PET-MAD-S 1.6 (machine-learned potential) run on rock-salt cadmium selenide finished: ΔHf = -0.7 eV/atom [lab value: CdSe (α, P63mc): formation enthalpy -139 kJ/mol, or -0.7203 eV/atom (298.15 K, from vapour pressure at 813-1013 K, Knudsen effusion)]
SevenNet-0 (machine-learned potential) run on cubic perovskite barium titanate, relaxed from Pm-3m finished: total-energy difference E − E_P4mm = 12.15 meV atom⁻¹
MACE-MPA-0+D3(BJ) (machine-learned potential) run on ordered AlTe0.5Se0.5 (No. 160) finished: V/N = 27 Å^3/atom
PBE run on CrMo3N4 (No. 187), (0001)-plane biaxial strain: +0.8% finished: density of states within about 0.2 eV of the Fermi energy = 0.561 states/eV per atom, elastic strain energy = 2.488 meV atom⁻¹, mean in-plane stress (negative in compression) = 5.180 GPa
PBE run on CoF4Ni (No. 65), (001)-plane biaxial strain: +3.6% finished: V/N = 12 Å^3/atom
PBE+U run on K3O3V (No. 198) finished: a-axis lattice constant = 8.619 Å
LDA run on RuSiW (No. 189) (remark: doubtful: the average over energy may be far from the value at the Fermi level itself, and can even change the other way) finished: density of states within about 0.2 eV of the Fermi energy = 0.936 states/eV per atom
PBE run on MoO9W2 (No. 65), (001)-plane biaxial strain: +1.5% (remark: doubtful) finished: elastic strain energy = 8.642 meV atom⁻¹
PBE+U run on B3CrMgO7 (No. 67) finished: maximum site-projected spin moment = 2.960 μ_B
PBEsol run on LaYO3 (lanthanum yttrium oxide) (No. 156), 20 GPa (remark: without LO-TO splitting) finished: highest optical phonon frequency at Γ = 546 cm-1
PET-OMat-S (machine-learned potential) run on AlNi2O6Sb (No. 146) finished: bulk modulus K = 187 GPa
PBEsol run on Th2Zn (I4/mcm) finished: modulus of rigidity (Hill average) = 33.29 GPa, isotropic Young's modulus in the Voigt–Reuss–Hill (VRH) scheme = 87.11 GPa, elastic constant C11 = 109.4 GPa, elastic constant C12 = 56.85 GPa, elastic constant C13 = 60.35 GPa, elastic constant C33 = 107.3 GPa
PBE run on Na3NbO8 (No. 121) (remark: doubtful) finished: average electron effective mass = 1.64 m_0
PBEsol run on pyrochlore Y2Hf2O7 (Fd-3m), -3% biaxial strain in the (001) plane, other dimensions held finished: elastic strain energy = 34.32 meV atom⁻¹, mean in-plane stress (negative in compression) = -14.93 GPa
r2SCAN run on HfPtS2Se2, sheet, +0.8% biaxial strain in its plane (remark: doubtful) finished: CBM depth below vacuum = 5.2 eV
PW91 run on HgSO4 (Pmn21) (remark: doubtful: it includes the strain energy of another functional's geometry) finished: ΔHf = -1.1 eV/atom [lab value: formation enthalpy -704.2 kJ/mol, or -1.216 eV/atom (orthorhombic, 298 K)]